{"formula": "AlB3N3As", "sg": "Imm2", "case": "on the lattice of AlB3N3P", "xc": "DFT (LDA)", "harmonic mean of the directional hole effective masses [m_e]": 0.504}
{"formula": "IrTaO₄", "sg": "P2₁/c, No. 14", "case": "under an applied pressure of 5 GPa", "xc": "DFT (r2SCAN)", "remark": "doubtful", "harmonic mean of the directional hole effective masses [m_e]": 1.158}
{"formula": "alpha-quartz silicon(IV) oxide", "case": "under biaxial strain of +0.5% in the (0001) plane", "xc": "DFT (LDA)", "remark": "doubtful", "harmonic mean of the directional hole effective masses [m_e]": 3.110}
{"formula": "strontium lanthanum gallate", "sg": "I4mm, No. 107", "case": "under biaxial strain of -1.5% in the (110) plane", "xc": "vdW-DF-cx", "remark": "doubtful", "harmonic mean of the directional hole effective masses [m_e]": 2.148}
{"formula": "GeSiS₂Se₂", "sg": "C2, No. 5", "xc": "PW91", "remark": "doubtful", "harmonic mean of the directional hole effective masses [m_e]": 1.060}
{"formula": "Sn₂GeSiO₈", "sg": "Imm2, No. 44", "case": "under biaxial strain of -1.2% in the (001) plane", "xc": "DFT (PBE)", "harmonic mean of the directional hole effective masses [m_e]": 1.405, "strain energy E_s [meV per atom]": 3.148, "mean in-plane normal stress in the tension-positive convention [GPa]": -3.607}
{"formula": "SnGe₂SiO₈", "sg": "Cmmm, No. 65", "xc": "DFT (LDA)", "harmonic mean of the directional hole effective masses [m_e]": 1.404}
{"formula": "Ti₂SnPb₃O₉", "sg": "Cmmm, No. 65", "case": "under an applied pressure of 3 GPa", "xc": "DFT (PBEsol)", "remark": "doubtful", "harmonic mean of the directional hole effective masses [m_e]": 0.476}
{"formula": "ZrAl₂CaO₆", "sg": "R32, No. 155", "case": "under an applied pressure of 1.5 GPa", "xc": "DFT (PBEsol)", "harmonic mean of the directional hole effective masses [m_e]": 0.965}
{"formula": "red copper oxide", "sg": "Pn3̄m, No. 224", "case": "shear strain of +4.5% between the [001] and [110] directions", "observed": "unstrained Cu2O (Pn-3m): hole mass = 0.61 m_e", "xc": "r2SCAN+D4", "harmonic mean of the directional hole effective masses [m_e]": 0.506}
{"formula": "chalcopyrite silver gallium ditelluride", "xc": "GLLB-SC", "harmonic mean of the directional hole effective masses [m_e]": 0.141}
{"formula": "aluminium orthophosphate", "sg": "I4̄, No. 82", "case": "under uniaxial strain of +2.4% in the [110] direction", "xc": "DFT (PBEsol)", "remark": "doubtful", "harmonic mean of the directional hole effective masses [m_e]": 3.362}